{"compound": "Ti-Ir-In compound Ti3Ir2In3", "space_group": "P-62m", "method": "DFT (r2SCAN)", "electric field gradient V_zz at Ir [×10²¹ V/m²]": 11.0, "iridium electric field gradient (EFG) asymmetry parameter": 0.00}
{"compound": "AuSb2Se", "space_group": "Pmmm", "method": "DFT (r2SCAN)", "electric field gradient V_zz at Au [×10²¹ V/m²]": 11.1, "gold electric field gradient (EFG) asymmetry parameter": 0.23, "size of the Au NMR quadrupolar coupling C_Q [MHz]": 147, "highest-frequency Au NQR line [MHz]": 74.1}
{"compound": "Y3Ir2PdIn2Sn", "space_group": "Amm2", "method": "DFT (r2SCAN)", "electric field gradient V_zz at Ir [×10²¹ V/m²]": 36.3, "iridium electric field gradient (EFG) asymmetry parameter": 0.22, "size of the Ir NMR quadrupolar coupling C_Q [MHz]": 715, "highest-frequency Ir NQR line [MHz]": 361}
{"compound": "Ir-Pd-Sn compound Ir2PdSn4", "space_group": "R-3m", "method": "DFT (r2SCAN)", "electric field gradient V_zz at Ir [×10²¹ V/m²]": -17.7, "iridium electric field gradient (EFG) asymmetry parameter": 0.00, "size of the Ir NMR quadrupolar coupling C_Q [MHz]": 349, "highest-frequency Ir NQR line [MHz]": 175}
{"compound": "C18H16AuCl2N2P", "space_group": "P-1", "method": "r2SCAN+rVV10", "electric field gradient V_zz at Au [×10²¹ V/m²]": -57.1, "gold electric field gradient (EFG) asymmetry parameter": 0.13, "size of the Au NMR quadrupolar coupling C_Q [MHz]": 755, "highest-frequency Au NQR line [MHz]": 378}
{"compound": "Ba-Au-Al compound Ba3Au4Al4", "space_group": "I-43m", "method": "DFT (r2SCAN)", "electric field gradient V_zz at Au [×10²¹ V/m²]": -23.2, "gold electric field gradient (EFG) asymmetry parameter": 0.00}
{"compound": "Pd-Pt-Sn compound Pd12Pt6Sn", "space_group": "R-3", "method": "DFT (r2SCAN)", "electric field gradient V_zz at Pt [×10²¹ V/m²]": -2.05, "platinum electric field gradient (EFG) asymmetry parameter": 0.52}
{"compound": "Co-Ni-Pt compound Co4NiPt", "space_group": "Pmmm", "method": "DFT (r2SCAN)", "electric field gradient V_zz at Ni [×10²¹ V/m²]": 0.53, "nickel electric field gradient (EFG) asymmetry parameter": 0.05, "size of the Ni NMR quadrupolar coupling C_Q [MHz]": 2.09, "highest-frequency Ni NQR line [MHz]": 1.04, "electric field gradient V_zz at Pt [×10²¹ V/m²]": -14.1, "platinum electric field gradient (EFG) asymmetry parameter": 0.71}
{"compound": "Ta-Ni-Ir compound Ta2Ni2Ir", "space_group": "P4/mbm", "method": "DFT (r2SCAN)", "electric field gradient V_zz at Ir [×10²¹ V/m²]": 24.6, "iridium electric field gradient (EFG) asymmetry parameter": 0.00, "size of the Ir NMR quadrupolar coupling C_Q [MHz]": 485, "highest-frequency Ir NQR line [MHz]": 242}
{"compound": "Hf-Rh-Pt compound HfRhPt2", "space_group": "P4/mmm", "method": "DFT (r2SCAN)", "electric field gradient V_zz at Pt [×10²¹ V/m²]": -7.07, "platinum electric field gradient (EFG) asymmetry parameter": 0.25}
{"compound": "Y-Pt-In compound Y3PtIn5", "space_group": "P-62m", "method": "DFT (r2SCAN)", "electric field gradient V_zz at Pt [×10²¹ V/m²]": 1.04, "platinum electric field gradient (EFG) asymmetry parameter": 0.00}
{"compound": "barium strontium platinum boride Ba2SrPt7B2", "space_group": "R-3m", "method": "DFT (r2SCAN)", "electric field gradient V_zz at B [×10²¹ V/m²]": -0.17, "size of the B NMR quadrupolar coupling C_Q [MHz]": 0.168, "highest-frequency B NQR line [MHz]": 0.084}
{"compound": "PtAu2Sb6", "space_group": "P-31m", "method": "r2SCAN+rVV10", "electric field gradient V_zz at Pt [×10²¹ V/m²]": -2.87, "platinum electric field gradient (EFG) asymmetry parameter": 0.00, "electric field gradient V_zz at Au [×10²¹ V/m²]": -1.30, "gold electric field gradient (EFG) asymmetry parameter": 0.00, "size of the Au NMR quadrupolar coupling C_Q [MHz]": 17.2, "highest-frequency Au NQR line [MHz]": 8.58}
{"compound": "tantalum iridium silicide Ta2IrSi2", "space_group": "C2/m", "method": "DFT (r2SCAN)", "electric field gradient V_zz at Ir [×10²¹ V/m²]": 12.7, "iridium electric field gradient (EFG) asymmetry parameter": 0.95, "size of the Ir NMR quadrupolar coupling C_Q [MHz]": 251, "highest-frequency Ir NQR line [MHz]": 143}
{"compound": "Ni3AuBi8", "space_group": "R-3", "method": "DFT (r2SCAN)", "electric field gradient V_zz at Au [×10²¹ V/m²]": 7.92, "gold electric field gradient (EFG) asymmetry parameter": 0.00}
{"compound": "Na2HgPtI6", "space_group": "P1", "method": "r2SCAN+rVV10", "electric field gradient V_zz at Hg [×10²¹ V/m²]": -44.7, "mercury electric field gradient (EFG) asymmetry parameter": 0.15, "size of the Hg NMR quadrupolar coupling C_Q [MHz]": 418, "highest-frequency Hg NQR line [MHz]": 210}